Calculated properties

| Compound | Space group | Case | Method | Remark | Result |
|---|---|---|---|---|---|
| GeSbTe₃ | R3m | - | rVV10 | - | electronic DOS in a window of about ±0.2 eV centered on the Fermi energy 0.631 states/eV per atom |
| Pd₅InP | P4/mmm | - | HSE12+SOC | - | electronic DOS in a window of about ±0.2 eV centered on the Fermi energy 0.137 states/eV per atom |
| MoCu | Amm2 | on the lattice of MoAg | vdW-DF-C09 | - | electronic DOS in a window of about ±0.2 eV centered on the Fermi energy 0.755 states/eV per atom |
| Cu₂CdGeSeTe₃ | Cm | +0.75% biaxial strain in the (001) plane | optB86b-vdW | - | electronic DOS in a window of about ±0.2 eV centered on the Fermi energy 0.052 states/eV per atom |
| Sr₂Zn₂In₂Cd₃Ga | C2 | - | N12 | - | electronic DOS in a window of about ±0.2 eV centered on the Fermi energy 0.439 states/eV per atom |
| Y3Co2Ga | P4/mmm | - | r²SCAN | - | electronic DOS in a window of about ±0.2 eV centered on the Fermi energy 0.492 states/eV per atom; spin polarization around the Fermi energy -2.38 %; largest on-site spin moment 1.480 μB |
| D019 yttrium trialuminide | P6₃/mmc | - | HSE | doubtful | electronic DOS in a window of about ±0.2 eV centered on the Fermi energy 0.273 states/eV per atom |
| RuPdInGa | Pmmm | - | TPSS | - | electronic DOS in a window of about ±0.2 eV centered on the Fermi energy 0.393 states/eV per atom; Fermi velocity averaged over the Fermi surface 5.320 10⁵ m/s |